Computed values

We ran rev-vdW-DF2 on a single tantalum atom in place of Ti in the top plane of the Si/Ti-terminated C54 TiSi2 (131) surface (a < b < c setting) and found that its Δz of Ta from the topmost clean-surface atoms (positive outward) is -0.12 angstrom, its distance of Ta from the ideal lattice position is 0.08 angstrom, its shortest Ta–Si distance is 2.55 angstrom, its shortest Ta–Ti distance is 3.02 angstrom, its AIM atomic charge q_Ta is 0.70 e and its Δr_max (host atoms) is 0.06 angstrom.